With PBEsol+D3(BJ), we obtain for the (110) surface of Rb2SiF6 in Fm-3m (11.9 Å film) (remark: doubtful: it includes the strain energy of another functional's geometry) a γ_surf of 0.32 J m⁻².
With MACE-MPA-0 (machine-learned potential), we obtain for a (110)-oriented Pd3V2 surface in I4/mmm, No. 139 (film thickness 5.7 Å) a γ_surf of 1.89 J m⁻².
With PET-MAD-S 1.6 (machine-learned potential), we obtain for a (100)-oriented Al3Ag surface in P4/nmm, No. 129 (film thickness 7.2 Å) a γ_surf of 1.11 J m⁻².
Calculations on the (100) surface of NiAgCu2 in I4/mmm (5.6 Å film) with DFT (LDA) (remark: doubtful: it includes the strain energy of another functional's geometry) yield a γ_surf of 1.93 J m⁻².
Calculations on the (001) surface of Ru2CoAl2 in I4/mmm (7.0 Å film) with PET-OMat-S (machine-learned potential) yield a γ_surf of 1.25 J m⁻².
With DFT-HSE06, we obtain for a (100)-oriented ordered AlP0.5As0.5 surface in Pmn21, No. 31 (film thickness 7.9 Å) a γ_surf of 0.79 J m⁻².
Calculations on a (110)-oriented VKCl6 surface in F-43m, No. 216 (film thickness 13.6 Å) with PET-OMat-S (machine-learned potential) yield a γ_surf of 0.01 J m⁻².
Calculations on a (11-20)-oriented TlYSeTe surface in P-6m2, No. 187 (film thickness 4.2 Å) with HSEsol (remark: doubtful: it includes the strain energy of another functional's geometry) yield a γ_surf of 0.42 J m⁻².
With PET-OMat-S (machine-learned potential), we obtain for a (110)-oriented Zn4NiMg5 surface in P4/mmm, No. 123 (film thickness 9.0 Å) (remark: doubtful: the cells may differ in a second way, such as a distortion that only some of them made, so their differences needn't come from the stated change) a γ_surf of 0.73 J m⁻².
With DFT-r2SCAN, we obtain for a (11-20)-oriented TiLi2N2 surface in P-3m1, No. 164 (film thickness 4.6 Å) a γ_surf of 2.11 J m⁻².
With MACE-MPA-0 (machine-learned potential), we obtain for a (110)-oriented rocksalt SrS surface in Fm-3m, No. 225 (film thickness 4.2 Å) a γ_surf of 0.67 J m⁻².
Calculations on a (11-20)-oriented SnPbTe2 surface in R-3m, No. 166 (film thickness 11.2 Å) with PET-OMat-S (machine-learned potential) yield a γ_surf of 0.33 J m⁻².
Calculations on a (010)-oriented CdAg2GeSe3Te surface in Cm, No. 8 (film thickness 8.4 Å) with r2SCAN+SOC (remark: doubtful: it includes the strain energy of another functional's geometry) yield a γ_surf of 0.34 J m⁻².
With DFT-r2SCAN, we obtain for a (110)-oriented RhZr2Mg surface in P4mm, No. 99 (film thickness 4.6 Å) a γ_surf of 1.53 J m⁻².
Calculations on a (311)-oriented Co3Rh surface in Pm-3m, No. 221 (film thickness 4.3 Å) with PET-OMat-S (machine-learned potential) yield a γ_surf of 2.28 J m⁻².
With AM05, we obtain for a (101)-oriented Cu2Ag3 surface in P4/nmm, No. 129 (film thickness 8.4 Å) (remark: doubtful: it includes the strain energy of another functional's geometry) a γ_surf of 1.47 J m⁻².
With DFT-PBEsol, we obtain for the (110) surface of Co5Ga4Ge in P4/mmm (8.0 Å film) a γ_surf of 1.47 J m⁻².
Calculations on a (010)-oriented CuLa6Se5 surface in C2/m, No. 12 (film thickness 12.7 Å) with DFT-HSE06 (remark: doubtful: it includes the strain energy of another functional's geometry) yield a γ_surf of 0.85 J m⁻².
With DFT (LDA), we obtain for a (010)-oriented orthorhombic Cr2B surface (film thickness 3.6 Å) (remark: doubtful: it includes the strain energy of another functional's geometry) a γ_surf of 3.93 J m⁻².
Calculations on a (0001)-oriented Sn4AuPd2 surface in R-3m, No. 166 (film thickness 9.2 Å) with r2SCAN+rVV10 (remark: doubtful: it includes the strain energy of another functional's geometry) yield a γ_surf of 1.07 J m⁻².
Calculations on a (010)-oriented CuIr surface in C2/m, No. 12 (film thickness 8.0 Å) with DFT-r2SCAN yield a γ_surf of 2.17 J m⁻².
Calculations on the (001) surface of PdAg2 in I4/mmm (5.9 Å film) with DFT-r2SCAN yield a γ_surf of 1.03 J m⁻².
With DFT-PBEsol, we obtain for a (001)-oriented CuPt2 surface in Pnma, No. 62 (film thickness 8.1 Å) a γ_surf of 1.98 J m⁻².
Calculations on a (110)-oriented Co2TiSc surface in Fm-3m, No. 225 (film thickness 8.5 Å) with DFT (LDA) (remark: doubtful: it includes the strain energy of another functional's geometry) yield a γ_surf of 2.07 J m⁻².